HSE06, of the electrons alone, at long wavelengths gives Hf3GeO8 (I-42m) a birefringence of 0.065 and a refraction index of 2.067. HSE06, of the electrons alone, at long wavelengths predicts that Rb2SbF5 (Cmcm) has a birefringence of 0.047 and a refraction index of 1.476.